Computed values

With RPBE, we obtain for cubic Pd3In in Pm-3m a lattice parameter a of 4.077 angstrom.
Calculations on the recoil ejection of SiCl from the surface of (OH + H)/Si(100)-(2×1) (one pair per dimer, all OH on one side of the row, then OH → Cl at 3.4 nm⁻²) (kick along the outward normal to the group SiCl as a whole, which has 3 Si-Si bonds to the surface and whose Si lies 1.95 Å below the highest atom, 1.18 nm² cell at 0 K) with r²SCAN+rVV10 on r²SCAN geometries (remark: the same calculation in r2SCAN missed its lab check on differences between elements' cohesive energies) yield an unrelaxed binding energy of SiCl (cost of removal as a neutral unit, all atoms fixed) of 6.53 eV.
Calculations on tetrakis(dimethylamido)hafnium adsorbed on a full inhibitor layer of tris(dimethylamino)(methyl)silane (bound by SiMe(NMe2)3 + H* → SiC5H15N2* + C2H7N; 1.4 per nm²) on a-SiO2 with a surface OH coverage of 4.1 per nm² (1.45 nm² cell) with transition-state theory on ωB97M-V//r²SCAN+rVV10 (remark: not checked against measurements; one patch of a glass that a learned potential made; the slab has a lower form; with estimated vibrations) yield an Arrhenius E_des for intact molecular desorption at 250 °C of 0.93 eV, a log10 of the rate coefficient for molecular desorption in s⁻¹ at 150 °C of 8.0, a log10 of the rate coefficient for molecular desorption in s⁻¹ at 250 °C of 10.1 and a log10 of the rate coefficient for molecular desorption in s⁻¹ at 350 °C of 11.5.
With HSE06 on r²SCAN+rVV10 geometries, we obtain for h-BN-like AlN with 8.33% Lu substitution on the cation sublattice, layers constrained to be planar (clamped to the wurtzite phase's (0001) plane at +3% biaxial strain, one quasi-random Al44Lu4N48 cell) (remark: this method missed its lab check) a computed band gap (counting any defect levels) of 4.19 eV.
Calculations on BOC(CH3)(CHC(CH3)(O)) on Ir(111) with rev-vdW-DF2 (remark: this method missed its lab check; some starts fell apart, so it may be short-lived) yield a formation energy ΔE_f with respect to gaseous BH3, H2O, CH4 and H2 of 1.76 eV.
With PBEsol (partly with r²SCAN force constants) + T-matrix and Boltzmann transport, we obtain for an arsenic atom occupying a silicon lattice site (As(Si)) in 4H-silicon carbide (4H polytype, quasi-cubic (k) Si site, charge +1, no free-carrier scattering, 1e20 defects/cm³) (remark: the same calculation in r2SCAN missed its lab check on dopants that give free carriers; the defect's scattering is probably a little low) a κ_lat perpendicular to c at 300 K of 228 W/(m K) and a phonon thermal conductivity parallel to the c-axis at T = 300 K of 203 W/(m K).
With r²SCAN + Landauer transport, we obtain for a symmetric Σ5 [001] tilt grain boundary on the (310) plane of CsCl-type NiAl containing Si in place of Al (3.86 solute atoms per nm²) (remark: this method missed its lab check on pure metals' clean boundaries; may not be converged) a Δγ_GB (specific resistance change from the clean GB) of 0.217 fΩ m², a RA product of 0.792 fΩ m², a mean reflection coefficient for electrons of 44.2 % and a ballistic Landauer conductance per unit area of 0.5585 ×10¹⁵ S/m².
With DD-r²SCAN, we obtain for C on N's site next to O on N's site in β-Si3N4 in P63/m (in its lowest form at each charge) (remark: the pair may not be bound; not checked against measurements) a min eig(P_ij), elastic dipole tensor, q = +2, E_F − E_VBM = 0 (positive for expansion) of -13.3 eV, a median eigenvalue of P_ij for q = +2 and E_F = E_v (positive = lattice expansion) of 7.2 eV and a largest principal elastic dipole component, q = +2, Fermi level referenced to and set at the VBM (positive sign for lattice dilation) of 7.2 eV.
Calculations on CH3CH(CH3)C(CH3)CH3(a) → CH3C(CH3)C(CH3)CH3(a) + H(a) on the Ru(10-15) facet with optB88-vdW//rev-vdW-DF2 (remark: not checked against measurements) yield a reaction energy with each species adsorbed separately of -0.71 eV.
Calculations on e + CuI2 → I + CuI+ + 2e (dissociative ionization, gas phase) with ωB97M-V//ωB97X-D3(BJ) (remark: not checked against measurements; the double hybrid and the other functionals disagree; includes a large, rough spin-orbit shift) yield a thermochemical onset at 0 K of 10.23 eV.
Calculations on adsorbed H2O on clean TiN(100) (coverage 0.86 per nm², intact) with rev-vdW-DF2 yield a min. d(O–Ti), adsorbate O to surface Ti of 2.31 angstrom.
With r²SCAN, we obtain for interstitial H at the coincidence interface of tetragonal MoSi2(110) with Ru(0001) (one solute atom per 1.24 nm², matched at 7:19 surface cells, rotated by 4.2°, Ru strained by 1.6% and 1.3%) (remark: not checked against measurements; an idealized interface, with no sites tried inside the Ru; the conductor would break within itself first) a free-surface segregation energy from an interstitial site in bulk MoSi2 (negative if bound), solute on the MoSi2 fracture surface of -1.58 eV.
With ωB97M-V/SMD//B3LYP-D4, we obtain for the second intermediate in the aqueous cleavage of the Ge-O bond of GeCl(OH)2-OGeH3 (a cluster model of GeO2) by HF (3 further explicit waters, etchant at 1 mol/L, associative path; at this point: adduct) a bond order (Wiberg) of the Ge–O linkage to the departing fragment of 0.45, an IAO partial charge of the central Ge of 1.62 e, a leaving O atom charge (IAO) of -0.79 e and a Wiberg bond order of the new Ge–F bond of 0.51.
Calculations on an ordered alloy with C on 1 of 8 Al sites in AlN in P63mc (wurtzite structure, neutral Al7CN8 cell of symmetry P3m1, in shear on (10-10) along [-12-10], other stresses relaxed) with r²SCAN (remark: run without spin, though a magnetic state lies lower at the highest stress) yield a true (Cauchy) shear stress when sheared by 1.4% of 1.70 GPa, a true (Cauchy) shear stress when sheared by 3.5% of 4.23 GPa, a true (Cauchy) shear stress when sheared by 7% of 8.29 GPa, a true (Cauchy) shear stress when sheared by 10.5% of 12.1 GPa, a true (Cauchy) shear stress when sheared by 14% of 15.3 GPa and a true (Cauchy) shear stress when sheared by 17.5% of 17.9 GPa.
Calculations on an O atom (bonded to 1 Ga and 3 Zn at 1.88 to 2.04 Å) in low-density non-crystalline InGaZnO4 (mass density 5.53 g/cm³) (defect-free, quenched sample 8) with HSE06 on r²SCAN geometries (remark: such values missed their lab check; a learned potential made the glass) yield a nuclear quadrupole coupling constant C_Q of ¹⁷O of -2.10 MHz.
Calculations on a freestanding (001)-oriented tetragonal ZrO2 (P42/nmc) thin film with a thickness of 2 cation layers (indexed on a 3.6 × 3.6 × 5.2 Å cell, with 2 × (O replaced by 2 F) on each face per 26 Å² cell) with r²SCAN+rVV10 (remark: not checked against measurements; the film left that phase as it relaxed, and what it became depends on the search) yield an average surface M–F_2c bond length of 2.11 angstrom, an average Bader charge of 2-fold coordinated surface F of -0.74 e, an average surface M–O_3c bond length of 2.10 angstrom and an average Bader charge of 3-fold coordinated surface O of -1.31 e.
With r²SCAN, we obtain for the 10 non-hydroxyl O atoms (those within 4 Å of the defect) at interstitial H (charge -1; as a hydroxyl; nearest metals Zn at 2.3 Å, In at 2.6 Å, In at 2.7 Å, In at 3.0 Å and In at 3.0 Å) in amorphous multicomponent oxide with In, Ga and Zn cations in a mole ratio of 2:1:1 (remark: not checked against measurements; a learned potential made the glass; it may ionize in a larger cell; metals trap two of the electrons, and in HSE06 such forms are almost never as stable as charge +1; without the cell's charged background, about 0.2 eV higher per unit of positive charge) a mean initial-state ΔE_B(O 1s) relative to the same atoms with no defect of -0.05 eV.
With ωB97M-V//ωB97X-D3(BJ), we obtain for the gas-phase ion-pair formation e⁻ + InMe(O2CH) → InMe⁺ + O2CH⁻ + e⁻ (remark: not checked against measurements) a thermochemical onset at 0 K of 6.95 eV.
Calculations on BH2Cl(a) → BHCl(a) + H(a) on the Cu(111) facet with rev-vdW-DF2 (remark: not checked against measurements) yield a reaction energy with each species adsorbed separately of 0.31 eV.
Calculations on a 6-atom Ni cluster on hydroxylated α-Al2O3(0001), with 15.3 bridging OH per nm² (lowest form found, unreacted with the surface) with r²SCAN+rVV10 (remark: this method missed its lab check; may include a change of the surface itself; the flat form isn't level) yield an E_detach (one atom to an isolated adatom) of 2.04 eV.
Calculations on tetragonal LuAg2 in I4/mmm with GGA-PBEsol yield a lattice parameter a of 3.602 angstrom and a unit-cell parameter c of 9.014 angstrom. When LuAg2 (I4/mmm) is measured, a = 3.628, c = 9.113 Å (MoSi2 type).
With ωB97M-V//ωB97X-D3(BJ), we obtain for the gas-phase dissociation Ir(thd)(CO)2 → Ir(CO)2 + thd (thd: 2,2,6,6-tetramethyl-3,5-heptanedionato) (remark: not checked against measurements) a dissociation energy at 0 K of 4.49 eV.
Calculations on O on C's site next to a vacancy of C in C in Fd-3m (charge -1, spin 3/2, about Cs symmetry) with PBEsol on HSE06 geometries (remark: such values missed their lab check; the ground state is unsure; not corrected for spin contamination) yield a D_SS of -1063 MHz and an absolute value of the rhombic ZFS parameter E (spin-spin part) of 233 MHz.
With harmonic transition-state theory on RPBE//rev-vdW-DF2, we obtain for the Mo(CH3)Cl4 + H → MoCl4 + CH4 reaction with all species adsorbed on Mo(321) (remark: the barrier may be far too high, as the path may not begin at the reactant's lowest pose) a log10 of the forward rate constant in s⁻¹ at 200 °C, per site at unit coverages of -3.3, a log10 of the forward rate constant in s⁻¹ at 300 °C, per site at unit coverages of -0.5, a log10 of the forward rate constant in s⁻¹ at 400 °C, per site at unit coverages of 1.4 and a log10 of the site-normalized backward rate constant in s⁻¹ at unit coverages, 300 °C of -3.1.